hybrid DFT (HSE06) gives Ti on Al's site in Al4Sb3As (space group P-43m) (an ordered alloy) (remark: spin-orbit coupling matters here, and is left out; less sure for a partly filled d or f shell; this method missed its lab check) a transition level ε(+/0) measured from the VBM of 0.15 eV, a transition level ε(+/0) measured down from the CBM of 1.27 eV, a transition level ε(0/-) measured from the VBM of 1.04 eV and a transition level ε(0/-) measured down from the CBM of 0.38 eV.
DFT (PBEsol) predicts that interstitial Fe in ZrSiO4 (space group I41/amd) (in the lowest form on its migration path) (remark: the supercell may bias an open shell's anisotropy; not checked against measurements) has a lowest principal value of the elastic dipole tensor for q = +3, EF = E_VBM (positive = expansive) of 11.8 eV, a middle principal elastic dipole moment at charge +3, Fermi level at VBM (sign convention: positive expands the crystal) of 12.9 eV and a highest principal component of the elastic dipole tensor, P_max (charge state +3, Fermi level at the valence band maximum, positive for expansion of the host) of 20.3 eV.
rev-vdW-DF2 on r²SCAN+rVV10 geometries gives the reaction Si-H + H2S → Si-SH + H2 of one molecule with one Si-H bond in hydrogenated a-SiC containing 42 atom % H (Si40C44H60 supercell) (attacked Si[1H, 1C, 2Si] on a typical 1.48 Å bond, leaving H[1Si]) (remark: the same calculation in r2SCAN+rVV10 missed its lab check on reaction energies; the glass is a bond-switching model) a ΔEr (free gas + empty glass → reacted glass + free gaseous byproduct, < 0 if favorable) of 0.32 eV.
ωB97M-V/SMD//B3LYP-D4 predicts that OH⁻ attack on a GaCl2(H2O)-AsH2 cluster representing GaAs with Ga–As bond rupture in aqueous medium (hydrolysis in 1 M etchant with 3 extra explicit solvent waters) (remark: this method missed its lab check; includes the metal's uptake of water; the metal may hold too few waters) has a Gibbs free energy of the first transition state (Ga-O bond formation and Ga-As bond cleavage) relative to the separated reactants at 25 °C of 45.0 kJ mol⁻¹ and an Int free energy relative to the separate reactants at 25 °C (bond broken, no new non-water group on the metal) of 26.0 kJ mol⁻¹.
hybrid DFT (HSE06) predicts that Pd on the In site in c-In2O3 (In site, CN = 6 (O), d_avg = 2.18 Å, M = 0 μB (q = +1), 1 μB (q = 0)) (remark: the host also self-traps holes; from an extrapolated curve; such barriers missed their lab check, and real ones can be far lower) has a ΔEb for h⁺ capture (Marcus), initial charge state 0 of 0.24 eV.
DFT (r2SCAN) predicts that the complex of substitutional Ru_Ni with off-centre O_Ni in cubic NiAl (space group Pm-3m) (isostructural with CsCl, 108 sites per supercell, pair at 3.37 Å with a nominal site separation of 4.05 Å, coordination shells sharing 3 host atoms, 4 aluminum and 1 nickel atoms around the oxygen) (remark: not checked against measurements; may include binding to the vacancy beside O) has a binding energy Eb (positive values indicate an attractive interaction) of 0.089 eV.
r²SCAN on r²SCAN+rVV10 geometries gives a C atom (in C4H10Al; bonded to 3 H and C; one of 2 alike) of the adsorbed product of the step AlEt3 → AlEt2* + Et* on bare TiN(100) surface (adsorbed at a surface density of 0.86 × 10¹⁴ per cm²) (remark: the product may have lower forms) a Bader effective charge of carbon in the ground state of 0.05 e and a range (max − min) of C 1s shifts over like atoms in the initial-state approximation of 0.10 eV.
ωB97M-V/SMD//B3LYP-D4 predicts that Ge-H bond breaking of GeH(SiH3)2-H, modeling SiGe, by water with the help of H3PO4 in aqueous medium (microsolvated by 3 additional H2O, c(etchant) = 1 mol/L, direct path without an adduct) (remark: this method missed its lab check) has a ΔG of the reactant complex vs. separated reactants (25 °C) of 30.6 kJ mol⁻¹, a relative Gibbs free energy of the TS for Ge–O formation, Ge–H cleavage and H transfer at 25 °C (separated reactants = 0) of 149.7 kJ mol⁻¹ and a Gibbs energy ΔG of the post-reactive complex relative to the reactants at infinite separation (25 °C) of 35.4 kJ mol⁻¹.
r²SCAN+rVV10 gives a single Sn atom adsorbed on Ta(110) (remark: this method missed its lab check on metal adatoms) an E_ads (vs. isolated atom, negative = bound) of -4.401 eV.
rev-vdW-DF2 on r²SCAN+rVV10 geometries predicts that one Xe atom in SiBCN glass (H atomic fraction 8%, model stoichiometry Si28B24N54C8H10) (at the minimum-energy site of one simulation cell, centre 3 Å from the closest atom of the guest-free glass, closest contact Xe···H = 3.03 Å) (remark: not checked against measurements; the glass is a bond-switching model) has an E_sol (vs. free gas, < 0 if bound) of -0.19 eV.
r²SCAN with HSE06 band edges gives interstitial Si in Zn4SeS3 (space group P-43m) (an ordered alloy) (remark: a lower state may be missing; the guest may have taken a host atom's site) a q_max (stable charge states) of 4 e.
LAK on r²SCAN+rVV10 geometries gives Cl-substituted 2H-WSe2 (P63/mmc, 2.08% of Se replaced, N_Cl = 6.7×10²⁰ cm⁻³) (bulk layered host at its undoped r2SCAN+rVV10 lattice constants, regularly spaced neutral dopants, without spin-orbit effects) (remark: not checked against measurements) a calculated Eg (undoped host) of 1.201 eV.
LAK on r²SCAN geometries predicts that an O atom (bonded to 1 In, 2 Ga and 1 Zn; 2.99 Å from the defect) at an O vacancy holding two H (charge +2; as one H on metal and a hydroxyl; the missing O was bonded to 1 In, 1 Ga and 1 Zn; nearest metals Ga at 2.0 Å, In at 2.2 Å, Zn at 2.2 Å, Ga at 3.2 Å and Ga at 3.8 Å) in amorphous mixed oxide of indium, gallium and zinc in the atomic proportions 1:4:1 (remark: such values missed their lab check; a learned potential made the glass) has a ¹⁷O quadrupole coupling C_Q (eQV_zz/h) of 2.81 MHz.
r²SCAN molecular dynamics predicts that the recoil ejection of Ga(NH2) from the surface of GaN(10-10) with every top-layer Ga capped by one NH2 group and every top-layer N capped by one H (12.65 eV of recoil energy imparted along the outward normal to the entire Ga(NH2) moiety, attached via 3 Ga–N bonds with its Ga lying 2.47 Å beneath the topmost atom, 0.99 nm² simulation cell, 0 K, single run) (remark: may be off, as the trajectory didn't conserve energy well) has a max atomic displacement (slab atoms, at the time of Ga(NH2) escape) of 2.10 angstrom.
DFT (r2SCAN) gives the complex formed by Y on the Hf site and N on the O site in zircon-type HfSiO4 (most stable geometry for each charge state) (remark: the pair may not be bound; the supercell may bias an open shell's anisotropy; not checked against measurements) a change in formation energy per unit tensile biaxial strain in the (001) plane for charge state -1 with the Fermi level at the valence band maximum of -229 meV/%, a minimum ∂E_form/∂ε over orientations, uniaxial tension along [100] with lateral relaxation, charge state -1, Fermi level at Ev of -130 meV/% and a formation energy change per unit tensile strain under [100] uniaxial stress, highest value over orientations, q = -1, EF at the valence band maximum of -87 meV/%.
RPBE//rev-vdW-DF2 predicts that the reaction Ru(EtCp)(dmpd)* → Ru(EtCp)* + dmpd* on Ru(10-15) precovered with 1.2 dmpd per nm² (1.69 nm² cell, dmpd: 2,4-dimethylpentadienyl) (remark: the clean surface was searched harder than the layer) has a coverage-induced shift of the transition-state energy from its clean-surface value, both relative to the gas phase of 3.49 eV.